{"formula": "F-substituted a-HfO2 that started with 6.7 OH per nm², with 5.0 F per nm² replacing OH", "case": "recoil ejection of HfF from the surface, collective outward surface-normal kick of HfF, 3 Hf-O and 2 Hf-F substrate bonds, Hf 1.91 Å below the highest atom, 1.19 nm² cell, 0 K", "xc": "r2SCAN molecular dynamics", "remark": "not checked against measurements; a learned potential made the glass", "outward kinetic energy left to the HfF2O(OH) once it has escaped (estimated after a recoil of 17.33 eV) [eV]": 0.84, "outward kinetic energy left to the HfF2O(OH) once it has escaped (estimated after a recoil of 21.9 eV) [eV]": 3.54, "outward kinetic energy left to the HfF2O(OH) once it has escaped (estimated after a recoil of 28.75 eV) [eV]": 8.01}